First-principles data

Calculations on an isolated pair of neutral P and As atoms (lowest electronic state found, classical scattering by the repulsive part of the potential, P striking As at rest, by laboratory energy) with scalar-relativistic r2SCAN (remark: not checked against measurements) yield a cross-section for nuclear stopping at an energy of 141 eV of 200 eV Å², a cross-section for nuclear stopping at an energy of 424 eV of 345 eV Å², a cross-section for nuclear stopping at an energy of 1413 eV of 585 eV Å² and a cross-section for nuclear stopping at an energy of 4240 eV of 820 eV Å².

With scalar-relativistic r2SCAN, we obtain for an isolated neutral N–P atom pair (lowest electronic state found, classical scattering by the repulsive part of the potential, N striking P at rest, by laboratory energy) (remark: not checked against measurements) a cross-section for nuclear stopping at an energy of 145 eV of 125 eV Å², a cross-section for nuclear stopping at an energy of 436 eV of 195 eV Å², a cross-section for nuclear stopping at an energy of 1452 eV of 267 eV Å² and a cross-section for nuclear stopping at an energy of 4357 eV of 309 eV Å².

Calculations on an isolated pair of neutral He and Re atoms (lowest electronic state found, classical scattering by the repulsive part of the potential, He striking Re at rest, by laboratory energy) with scalar-relativistic r2SCAN (remark: not checked against measurements) yield a cross-section for nuclear stopping at an energy of 102 eV of 7.23 eV Å², a cross-section for nuclear stopping at an energy of 306 eV of 11.4 eV Å², a cross-section for nuclear stopping at an energy of 1021 eV of 16.5 eV Å² and a cross-section for nuclear stopping at an energy of 3064 eV of 19.9 eV Å².

With scalar-relativistic r2SCAN, we obtain for an isolated pair of neutral P and Sb atoms (lowest electronic state found, classical scattering by the repulsive part of the potential, Sb striking P at rest, by laboratory energy) (remark: not checked against measurements) a cross-section for nuclear stopping at an energy of 493 eV of 665 eV Å², a cross-section for nuclear stopping at an energy of 1479 eV of 1190 eV Å² and a cross-section for nuclear stopping at an energy of 4931 eV of 2060 eV Å².

Calculations on an isolated pair of neutral Pd and Os atoms (lowest electronic state found, classical scattering by the repulsive part of the potential, Pd striking Os at rest, by laboratory energy) with scalar-relativistic r2SCAN (remark: not checked against measurements) yield a cross-section for nuclear stopping at an energy of 156 eV of 357 eV Å², a cross-section for nuclear stopping at an energy of 468 eV of 721 eV Å², a cross-section for nuclear stopping at an energy of 1559 eV of 1440 eV Å² and a cross-section for nuclear stopping at an energy of 4678 eV of 2460 eV Å².

With scalar-relativistic r2SCAN, we obtain for an isolated neutral Si–Hg atom pair (lowest electronic state found, classical scattering by the repulsive part of the potential, Hg striking Si at rest, by laboratory energy) (remark: not checked against measurements) a cross-section for nuclear stopping at an energy of 814 eV of 721 eV Å², a cross-section for nuclear stopping at an energy of 2443 eV of 1350 eV Å², a cross-section for nuclear stopping at an energy of 8142 eV of 2370 eV Å² and a cross-section for nuclear stopping at an energy of 24427 eV of 3570 eV Å².

With scalar-relativistic r2SCAN, we obtain for an isolated neutral Na–Mn atom pair (lowest electronic state found, classical scattering by the repulsive part of the potential, Mn striking Na at rest, by laboratory energy) (remark: not checked against measurements) a cross-section for nuclear stopping at an energy of 339 eV of 395 eV Å², a cross-section for nuclear stopping at an energy of 1017 eV of 641 eV Å², a cross-section for nuclear stopping at an energy of 3390 eV of 983 eV Å² and a cross-section for nuclear stopping at an energy of 10169 eV of 1350 eV Å².

Calculations on an isolated pair of neutral F and Pt atoms (lowest electronic state found, classical scattering by the repulsive part of the potential, Pt striking F at rest, by laboratory energy) with scalar-relativistic r2SCAN (remark: not checked against measurements) yield a cross-section for nuclear stopping at an energy of 1127 eV of 564 eV Å², a cross-section for nuclear stopping at an energy of 3381 eV of 1050 eV Å², a cross-section for nuclear stopping at an energy of 11268 eV of 1850 eV Å² and a cross-section for nuclear stopping at an energy of 33805 eV of 2750 eV Å².